DFT results

Ta substituting for Cu at the Σ5 (310)[001] symmetric tilt grain boundary in θ-CuAl2, solute coverage 1.1 atoms/nm²
functional: RPBE
remark: not checked against measurements; may include another fault beside the boundary; a lower, rearranged form isn't counted
segregation energy from the same sort of site in bulk CuAl2 (negative if bound) (most stable site): -0.45 eV